Within r2SCAN meta-GGA, KAlNb2O6 [P4/mmm] is found to have a density of electronic states g(E) within roughly 0.2 eV on either side of the Fermi level of 0.181 states/eV per atom.
MgLi₂Sn [Fm3̄m] was studied in LAK, where its density of electronic states g(E) within roughly 0.2 eV on either side of the Fermi level equals 0.214 states/eV per atom and its ⟨vF⟩ equals 8.737 10⁵ m/s.
Within PBE+D3(BJ), Pt₂Te₃ [R3̄m] is found to have a density of electronic states g(E) within roughly 0.2 eV on either side of the Fermi level of 0.283 states/eV per atom.
Sc₃YN [Pm3̄m] was studied in DFT-LDA, where its density of electronic states g(E) within roughly 0.2 eV on either side of the Fermi level equals 1.525 states/eV per atom.
BaSrRu₂O₆ [Amm2] ((010) plane strained biaxially by +1%, remaining dimensions unchanged) was studied in DFT (PBE), where its density of electronic states g(E) within roughly 0.2 eV on either side of the Fermi level equals 0.694 states/eV per atom, its elastic strain energy equals 3.060 meV per atom and its average of the two in-plane principal stresses (tension taken as positive) equals 3.525 GPa.
Within PBE+D3(BJ), WReS₄ [Cm] ((100) plane strained biaxially by -1.5%) is found to have a density of electronic states g(E) within roughly 0.2 eV on either side of the Fermi level of 0.405 states/eV per atom, an elastic strain energy of 5.154 meV per atom and an average of the two in-plane principal stresses (tension taken as positive) of -3.160 GPa.
Within r²SCAN+D3(BJ), CdI2-type platinum diselenide ((0001) plane strained biaxially by +3%) is found to have a density of electronic states g(E) within roughly 0.2 eV on either side of the Fermi level of 0.190 states/eV per atom, an elastic strain energy of 19.22 meV per atom and an average of the two in-plane principal stresses (tension taken as positive) of 5.010 GPa.
Within DFT (PBEsol), B1 hafnium nitride ((001) plane strained biaxially by +1.2%) is found to have a density of electronic states g(E) within roughly 0.2 eV on either side of the Fermi level of 0.303 states/eV per atom, a ⟨vF⟩ of 10.84 10⁵ m/s, an elastic strain energy of 6.674 meV per atom and an average of the two in-plane principal stresses (tension taken as positive) of 7.871 GPa.
rocksalt tin arsenide (+3.6% shear, axes [110] and [001]) was studied in DFT (PBE), where its density of electronic states g(E) within roughly 0.2 eV on either side of the Fermi level equals 0.349 states/eV per atom and its ⟨vF⟩ equals 13.79 10⁵ m/s.
CsCl-type MgY was studied in DFT (PBEsol), where its density of electronic states g(E) within roughly 0.2 eV on either side of the Fermi level equals 1.238 states/eV per atom, its ⟨vF⟩ equals 2.919 10⁵ m/s, its polarization-averaged intraband plasma energy equals 3.763 eV and its direction-averaged ρλ equals 11.40 10⁻¹⁶ Ω m².
β-AlCo was studied in DFT (PBEsol), where its density of electronic states g(E) within roughly 0.2 eV on either side of the Fermi level equals 0.455 states/eV per atom and its ⟨vF⟩ equals 3.066 10⁵ m/s.
Within vdW-DF, NbWS₄ [P6̄m2] is found to have a density of electronic states g(E) within roughly 0.2 eV on either side of the Fermi level of 0.446 states/eV per atom.
CaIn [Pm-3m] (-1% uniaxial strain along [111]) was studied in r2SCAN meta-GGA, where its density of electronic states g(E) within roughly 0.2 eV on either side of the Fermi level equals 0.442 states/eV per atom, its ⟨vF⟩ equals 9.588 10⁵ m/s, its elastic strain energy equals 0.824 meV per atom and its σ (uniaxial, tension positive) equals -0.900 GPa.
Within LDA (VWN), Co₃Pd [C2/m] (treated as non-magnetic) is found to have a density of electronic states g(E) within roughly 0.2 eV on either side of the Fermi level of 2.462 states/eV per atom and a ⟨vF⟩ of 1.978 10⁵ m/s.
Zn3PAs [Cmme] was studied in DFT (PBEsol), where its density of electronic states g(E) within roughly 0.2 eV on either side of the Fermi level equals 0.198 states/eV per atom.
Within r²SCAN+rVV10, HfTlAlP₂ [P4̄m2] (constrained to the HfTlAlAs₂ lattice) (remark: doubtful: the k-mesh, or the interpolation on it, may be too coarse) is found to have a density of electronic states g(E) within roughly 0.2 eV on either side of the Fermi level of 0.675 states/eV per atom.
BaHfFe₂Si₂ [P4mm] ((100) plane strained biaxially by +0.8%) was studied in DFT-LDA, where its density of electronic states g(E) within roughly 0.2 eV on either side of the Fermi level equals 0.715 states/eV per atom, its elastic strain energy equals 0.989 meV per atom and its average of the two in-plane principal stresses (tension taken as positive) equals 1.090 GPa.
Within r2SCAN meta-GGA, D023 hafnium trialuminide ((100) plane strained biaxially by +2.25%, remaining dimensions unchanged) is found to have a density of electronic states g(E) within roughly 0.2 eV on either side of the Fermi level of 0.273 states/eV per atom, an elastic strain energy of 14.18 meV per atom and an average of the two in-plane principal stresses (tension taken as positive) of 5.724 GPa.
GaScNAs [P3m1] (constrained to the GaAlNAs lattice) was studied in r2SCAN meta-GGA, where its density of electronic states g(E) within roughly 0.2 eV on either side of the Fermi level equals 0.075 states/eV per atom.
Within r²SCAN+D3(BJ), Mg3AsBi [Cmme] (at 4 GPa) is found to have a density of electronic states g(E) within roughly 0.2 eV on either side of the Fermi level of 0.211 states/eV per atom.
Ca₂CrReO₆ [Fm3̄m] (constrained to the Sr₂CrReO₆ lattice) was studied in DFT (PBE) (remark: doubtful), where its density of electronic states g(E) within roughly 0.2 eV on either side of the Fermi level equals 0.245 states/eV per atom, its spin polarisation near the Fermi level equals -99.97 % and its maximum local spin moment equals 2.031 μ_B.
Zr₂NCl [P6̄m2] was studied in DFT-LDA, where its density of electronic states g(E) within roughly 0.2 eV on either side of the Fermi level equals 0.370 states/eV per atom and its ⟨vF⟩ equals 3.958 10⁵ m/s.
SrTl [Pm3̄m] was studied in DFT (PBEsol), where its density of electronic states g(E) within roughly 0.2 eV on either side of the Fermi level equals 0.567 states/eV per atom and its ⟨vF⟩ equals 7.774 10⁵ m/s.
Within LDA (VWN), ZrTi₂Mo₂N₅ [C2/m] is found to have a density of electronic states g(E) within roughly 0.2 eV on either side of the Fermi level of 0.468 states/eV per atom.
Within TPSS, GeSi₃C₃Sn [R3m] is found to have a density of electronic states g(E) within roughly 0.2 eV on either side of the Fermi level of 0.136 states/eV per atom.
Within r2SCAN meta-GGA, Ti₃SnO₄ [Imm2] is found to have a density of electronic states g(E) within roughly 0.2 eV on either side of the Fermi level of 0.466 states/eV per atom.
In₂GaSe₃ [P3̄m1] (constrained to the In₂GaTe₃ lattice) was studied in DFT (PBE) (remark: doubtful), where its density of electronic states g(E) within roughly 0.2 eV on either side of the Fermi level equals 0.429 states/eV per atom.
MgSnAs₂ [R3m] (-1.5% strain applied along the [0001] axis) was studied in DFT (PBE) (remark: doubtful), where its density of electronic states g(E) within roughly 0.2 eV on either side of the Fermi level equals 0.060 states/eV per atom.
Cs₂LiAsI₆ [P4/mmm] ((001) plane strained biaxially by +2%) was studied in DFT (PBE), where its density of electronic states g(E) within roughly 0.2 eV on either side of the Fermi level equals 0.393 states/eV per atom, its elastic strain energy equals 3.602 meV per atom and its average of the two in-plane principal stresses (tension taken as positive) equals 0.587 GPa.
Pd [R-3m] was studied in DFT-LDA, where its density of electronic states g(E) within roughly 0.2 eV on either side of the Fermi level equals 2.239 states/eV per atom and its ⟨vF⟩ equals 2.370 10⁵ m/s.
Nb₃CrCN₂ [I4mm] (under 6 GPa) was studied in AM05, where its density of electronic states g(E) within roughly 0.2 eV on either side of the Fermi level equals 0.586 states/eV per atom, its spin polarisation near the Fermi level equals 20.57 % and its maximum local spin moment equals 1.851 μ_B.
Bi₂InN₃ [I4/mmm] was studied in RPBE (remark: doubtful), where its density of electronic states g(E) within roughly 0.2 eV on either side of the Fermi level equals 0.043 states/eV per atom.